First-principles data

PBE+D3(BJ) run on Mo1 Se4 Ti1 (space group P-6m2), shear strain of +2.25% between the [0001] and [11-20] directions finished: average nearest-neighbor distance = 2.536 Å, smallest first-neighbour distance of titanium = 2.531 Å, distance from titanium to the furthest atom in its first coordination sphere = 2.544 Å
DFT (PBE) run on B1 Nb1 Ru1 (space group P-62m), uniaxially strained by +3% along [11-20], zero transverse strain finished: average nearest-neighbor distance = 2.374 Å, smallest first-neighbour distance of ruthenium = 2.237 Å, distance from ruthenium to the furthest atom in its first coordination sphere = 2.833 Å
DFT (PBE) run on N2 Ta1 W1 (space group P3m1), keeping the TaNbN₂ lattice finished: average nearest-neighbor distance = 1.982 Å, mean distance between the tungsten site and the 4 closest atoms = 2.070 Å
PBE+D3(BJ) run on Ga2 Se1 Te1 (space group P3m1), uniaxially strained by +1.6% along [11-20], zero transverse strain finished: average nearest-neighbor distance = 2.521 Å, smallest first-neighbour distance of gallium = 2.443 Å, distance from gallium to the furthest atom in its first coordination sphere = 2.653 Å
rev-vdW-DF2 run on Mo2 Se6 W1 (space group P3m1), keeping the WMo₂S₆ lattice finished: average nearest-neighbor distance = 2.504 Å, mean distance between the selenium site and the 3 closest atoms = 2.504 Å
DFT (PBE) run on Na3 O2 Rb1 (space group P-3m1), keeping the RbAg₃O₂ lattice finished: average nearest-neighbor distance = 2.381 Å, mean distance between the sodium site and the 2 closest atoms = 2.137 Å
DFT (PBEsol) run on Mg1 O8 W2 Zn1 (space group P2), uniaxially strained by +2.4% along [001], zero transverse strain finished: average nearest-neighbor distance = 1.890 Å, smallest first-neighbour distance of zinc = 2.041 Å, distance from zinc to the furthest atom in its first coordination sphere = 2.194 Å
PBE+D3(BJ) run on Nb1 S2 Ta1 Te2 (space group P-6m2), +3% equibiaxial strain in (0001), other strain components zero finished: average nearest-neighbor distance = 2.654 Å, smallest first-neighbour distance of tellurium = 2.784 Å, distance from tellurium to the furthest atom in its first coordination sphere = 2.784 Å
DFT (PBEsol) run on Pt1 Se4 Sn1, freestanding sheet, +1.5% in-plane biaxial strain finished: average nearest-neighbor distance = 2.549 Å, z_max − z_min of the atomic positions = 2.950 Å, smallest first-neighbour distance of platinum = 2.515 Å, distance from platinum to the furthest atom in its first coordination sphere = 2.521 Å
DFT (PBE) run on As1 Ga1 In1 P1 (space group Pmn2₁), +2% equibiaxial strain in (001), other strain components zero finished: average nearest-neighbor distance = 2.488 Å, smallest first-neighbour distance of arsenic = 2.527 Å, distance from arsenic to the furthest atom in its first coordination sphere = 2.707 Å
DFT (PBE) run on Hf2 O8 Ti1 Zr1 (space group Pmm2), uniaxially strained by +3% along [100], zero transverse strain finished: average nearest-neighbor distance = 2.044 Å, smallest first-neighbour distance of hafnium = 2.056 Å, distance from hafnium to the furthest atom in its first coordination sphere = 2.184 Å
DFT (PBEsol) run on Al1 As3 In4 Sb2 (space group Cm), keeping the In₄AlP₃Sb₂ lattice finished: average nearest-neighbor distance = 2.554 Å, mean distance between the arsenic site and the 4 closest atoms = 2.556 Å
DFT (PBE) run on La2WMoN6 (space group Pmm2), +2.4% uniaxial strain along [010], other dimensions held finished: average nearest-neighbor distance = 2.025 Å, smallest first-neighbour distance of nitrogen = 1.765 Å, distance from nitrogen to the furthest atom in its first coordination sphere = 2.053 Å
DFT-LDA run on Al1 As8 Ga6 In1 (space group I-42m), uniaxially strained by +1% along [100], zero transverse strain finished: average nearest-neighbor distance = 2.453 Å, smallest first-neighbour distance of aluminum = 2.443 Å, distance from aluminum to the furthest atom in its first coordination sphere = 2.443 Å
DFT (PBE) run on Fe4 La1 Si4 Ti1 (space group C2/m), uniaxially strained by +3% along [010], zero transverse strain finished: average nearest-neighbor distance = 2.390 Å, smallest first-neighbour distance of silicon = 2.207 Å, distance from silicon to the furthest atom in its first coordination sphere = 2.511 Å
DFT (PBEsol) run on Ge2 Si1 Sn1 (space group P3m1), +1.5% equibiaxial strain in (0001), other strain components zero finished: average nearest-neighbor distance = 2.496 Å, smallest first-neighbour distance of tin = 2.595 Å, distance from tin to the furthest atom in its first coordination sphere = 2.666 Å
DFT-LDA run on Ga3 In1 N4 (space group Cmmm), keeping the Sc₃InN₄ lattice finished: average nearest-neighbor distance = 2.201 Å, mean distance between the gallium site and the 6 closest atoms = 2.215 Å
DFT (PBE) run on TaVS5 (space group I4mm), on the lattice of TaNbS5 finished: average nearest-neighbor distance = 2.306 Å, mean distance between the vanadium site and the 5 closest atoms = 2.317 Å
DFT (PBEsol) run on NaPSeTe (space group P3m1), on the lattice of NaAsSeTe finished: average nearest-neighbor distance = 2.600 Å, mean distance between the phosphorus site and the 4 closest atoms = 2.625 Å
DFT (PBEsol) run on MnFeNi2 (space group P4/mmm), -3% biaxial strain in the (001) plane, other dimensions held finished: average nearest-neighbor distance = 2.402 Å, smallest first-neighbour distance of manganese = 2.402 Å, distance from manganese to the furthest atom in its first coordination sphere = 2.452 Å
DFT (PBE) run on Be5 Hf1 (space group P6/mmm), shear strain of +1.5% between the [1-100] and [0001] directions finished: average nearest-neighbor distance = 2.226 Å, smallest first-neighbour distance of hafnium = 2.616 Å, distance from hafnium to the furthest atom in its first coordination sphere = 2.862 Å
DFT (PBEsol) run on SnSi3O8 (space group Immm), +3% biaxial strain in the (010) plane, other dimensions held finished: average nearest-neighbor distance = 1.834 Å, smallest first-neighbour distance of silicon = 1.778 Å, distance from silicon to the furthest atom in its first coordination sphere = 2.047 Å
DFT (PBE) run on LaOBiS2, sheet, -1.6% biaxial strain in its plane finished: average nearest-neighbor distance = 2.522 Å, z_max − z_min of the atomic positions = 11.53 Å, smallest first-neighbour distance of sulfur = 2.513 Å, distance from sulfur to the furthest atom in its first coordination sphere = 2.847 Å
DFT (PBEsol) run on Cd4 S6 Si1 (space group Cc), shear strain of +1.5% between the [010] and [001] directions finished: average nearest-neighbor distance = 2.339 Å, smallest first-neighbour distance of silicon = 2.113 Å, distance from silicon to the furthest atom in its first coordination sphere = 2.142 Å
DFT (PBEsol) run on Hf1 O8 Si3 (space group C2), keeping the GeSi₃O₈ lattice finished: average nearest-neighbor distance = 1.649 Å, mean distance between the hafnium site and the 4 closest atoms = 1.937 Å
rev-vdW-DF2 run on Ge2In2STe4 (space group R3m), on the lattice of Ge2Bi2STe4 finished: average nearest-neighbor distance = 2.854 Å, mean distance between the indium site and the 6 closest atoms = 3.037 Å
DFT (PBE) run on BiMn2VO7 (space group Cm), +2% biaxial strain in the (001) plane, other dimensions held finished: average nearest-neighbor distance = 1.871 Å, smallest first-neighbour distance of manganese = 1.913 Å, distance from manganese to the furthest atom in its first coordination sphere = 2.172 Å
DFT (r2SCAN) run on Al8 As1 P1 Sb6 (space group Amm2), shear strain of +3.6% between the [001] and [100] directions finished: average nearest-neighbor distance = 2.542 Å, smallest first-neighbour distance of phosphorus = 2.397 Å, distance from phosphorus to the furthest atom in its first coordination sphere = 2.458 Å
DFT (PBEsol) run on As1 In2 Sb1 Se3 Te3, freestanding sheet, keeping the Ga₂SbAsSe₃Te₃ lattice finished: average nearest-neighbor distance = 2.717 Å, z_max − z_min of the atomic positions = 6.990 Å, mean distance between the indium site and the 4 closest atoms = 2.802 Å
DFT (r2SCAN) run on elpasolite Cs2LiYCl6 (space group Fm-3m), +2% uniaxial strain along [110], other dimensions held finished: average nearest-neighbor distance = 2.845 Å, smallest first-neighbour distance of yttrium = 2.639 Å, distance from yttrium to the furthest atom in its first coordination sphere = 2.642 Å
DFT (PBEsol) run on Ga1 In1 N2 (space group Cm), shear strain of +3.6% between the [100] and [010] directions finished: average nearest-neighbor distance = 1.997 Å, smallest first-neighbour distance of gallium = 1.923 Å, distance from gallium to the furthest atom in its first coordination sphere = 2.023 Å
DFT-LDA run on Cd1 Se2 Zn1 (space group R3m), +2% equibiaxial strain in (0001), other strain components zero finished: average nearest-neighbor distance = 2.493 Å, smallest first-neighbour distance of cadmium = 2.601 Å, distance from cadmium to the furthest atom in its first coordination sphere = 2.625 Å